DFT results

Au5 Pt4 (I4/mmm, No. 139), (100) surface
functional: r²SCAN
γ_surf: 1.40 J/m2

Bi10 Te3 (R-3m, No. 166), (10-14) surface
functional: r²SCAN+rVV10
γ_surf: 0.49 J/m2

Mo1 Re5 Ti4 (P4/mmm, No. 123), (203) surface
functional: r²SCAN
γ_surf: 3.34 J/m2

HfTi3N4 (Cmmm), (201) surface
functional: PBEsol
γ_surf: 1.51 J/m2

A15 Zr3Hg, (310) surface
functional: r²SCAN
γ_surf: 1.90 J/m2

In1 K1 O1 (C2/m, No. 12), (001) surface
functional: r²SCAN+rVV10
γ_surf: 0.35 J/m2

O4 Ra3 Zn1 (R-3c, No. 167), (0001) surface
functional: r²SCAN
γ_surf: 0.49 J/m2

Bi1 Ir1 O4 (P2_1/c, No. 14), (100) surface
functional: r²SCAN
γ_surf: 0.49 J/m2

Pr1 Sc1 Si1 (I4/mmm, No. 139), (001) surface
functional: r²SCAN
γ_surf: 0.73 J/m2

As2 O1 S2 (P4/nmm, No. 129), (102) surface
functional: r²SCAN+rVV10
remark: perhaps lowered by a distortion
γ_surf: 0.22 J/m2

Ge3 Sc4 (I-43d, No. 220), (100) surface
functional: r²SCAN
γ_surf: 1.40 J/m2

Ba1 O3 Zn2 (Immm, No. 71), (011) surface
functional: PBEsol
remark: may be polar
γ_surf: 1.85 J/m2